Simulation summary

Task: estimate the MACE-MPA-0 (machine-learned potential) result for Mg4IrCu2 [R-3m] (remark: without LO-TO splitting).
Answer: highest-frequency Γ mode without LO–TO splitting 286 cm-1

Task: estimate the PET-OMat-S (machine-learned potential) result for Mg2PbS3 [P-3m1] (remark: without LO-TO splitting).
Answer: highest-frequency Γ mode without LO–TO splitting 340 cm-1

Q: What does PBEsol give for AlZn5Y6 [#65] (remark: without LO-TO splitting)?
A: The highest-frequency Γ mode without LO–TO splitting is 250 cm-1.

Task: estimate the MACE-MPA-0 (machine-learned potential) result for Ga2InSb3 [#36] (remark: without LO-TO splitting).
Answer: highest-frequency Γ mode without LO–TO splitting 200 cm-1

Q: What does PET-OMat-S (machine-learned potential) give for InNbTi2 [#63] (remark: without LO-TO splitting)?
A: The highest-frequency Γ mode without LO–TO splitting is 258 cm-1.

Task: estimate the PBEsol result for SnAuAs [#5] (remark: without LO-TO splitting).
Answer: highest-frequency Γ mode without LO–TO splitting 235 cm-1

Task: estimate the PBEsol result for IrZr2P [#11] (remark: without LO-TO splitting).
Answer: highest-frequency Γ mode without LO–TO splitting 306 cm-1

Q: What does SevenNet-l3i5 (machine-learned potential) give for Ga2Pt4Ca3 [#12] (remark: without LO-TO splitting)?
A: The highest-frequency Γ mode without LO–TO splitting is 207 cm-1.

Task: estimate the PBEsol result for Ag2Nb3 [#139] (remark: without LO-TO splitting).
Answer: highest-frequency Γ mode without LO–TO splitting 248 cm-1

Q: What does PBEsol give for Sn2Cu3Pd4 [#12] (remark: without LO-TO splitting)?
A: The highest-frequency Γ mode without LO–TO splitting is 204 cm-1.

Q: What does MACE-MPA-0 (machine-learned potential) give for CdKSbCl6 [#149] (remark: without LO-TO splitting)?
A: The highest-frequency Γ mode without LO–TO splitting is 242 cm-1.

Q: What does SevenNet-l3i5 (machine-learned potential) give for V4AuSiC2 [P-6m2] (remark: without LO-TO splitting)?
A: The highest-frequency Γ mode without LO–TO splitting is 594 cm-1.

Q: What does rVV10 give for SnZrS2Te2 [#6] (remark: without LO-TO splitting)?
A: The highest-frequency Γ mode without LO–TO splitting is 287 cm-1.

Q: What does PBEsol give for Fe4Pt5 [I4/mmm] (remark: without LO-TO splitting)?
A: The highest-frequency Γ mode without LO–TO splitting is 232 cm-1.

Q: What does PET-OMat-S (machine-learned potential) give for WV4 [#166] (remark: without LO-TO splitting)?
A: The highest-frequency Γ mode without LO–TO splitting is 242 cm-1.

Q: What does PBEsol give for La4GeP2 [#63] (remark: without LO-TO splitting)?
A: The highest-frequency Γ mode without LO–TO splitting is 277 cm-1.

Q: What does PBEsol give for Sr2InReO6 [P21/c] (remark: without LO-TO splitting)?
A: The highest-frequency Γ mode without LO–TO splitting is 745 cm-1.

Task: estimate the PET-OMat-S (machine-learned potential) result for CoSc2Mg2 [#139] (remark: without LO-TO splitting).
Answer: highest-frequency Γ mode without LO–TO splitting 268 cm-1

Q: What does SevenNet-0 (machine-learned potential) give for BaSrPtZn [R3m] (remark: without LO-TO splitting)?
A: The highest-frequency Γ mode without LO–TO splitting is 154 cm-1.

Q: What does PBEsol give for Ti5RuFe4 [P4/mmm] (remark: without LO-TO splitting)?
A: The highest-frequency Γ mode without LO–TO splitting is 383 cm-1.

Q: What does MACE-MPA-0 (machine-learned potential) give for Sn3GeSe4 [#13] (remark: without LO-TO splitting)?
A: The highest-frequency Γ mode without LO–TO splitting is 145 cm-1.

Task: estimate the BEEF-vdW result for SrAu2P [I-4m2] (remark: without LO-TO splitting).
Answer: highest-frequency Γ mode without LO–TO splitting 280 cm-1

Q: What does PBEsol give for ZnCuTi4 [#123] (remark: without LO-TO splitting)?
A: The highest-frequency Γ mode without LO–TO splitting is 288 cm-1.

Task: estimate the PBEsol result for Pd4CaP2 [#136] (remark: without LO-TO splitting).
Answer: highest-frequency Γ mode without LO–TO splitting 326 cm-1